Computed values

TiVSi4 (space group F222), -2% biaxial strain in the (100) plane
functional: GGA-PBEsol
density of states within about 0.2 eV of the Fermi level: 0.292 states/eV per atom
energy relative to the unstrained cell: 14.43 meV/atom
mean in-plane stress, positive in tension: -9.273 GPa